Simulation summary

* Hf_In-H complex near the a-HfO2/a-In2O3 interface, 3.0 Å into the amorphous In2O3 from interface 1: TASK (remark: one site in one model; shallow levels aren't counted; includes a wider rearrangement of the stack) most stable defect charge state with the Fermi energy at the amorphous In2O3 valence-band edge 4 e, thermodynamically stable charge state for EF at the a-In2O3 CBM 2 e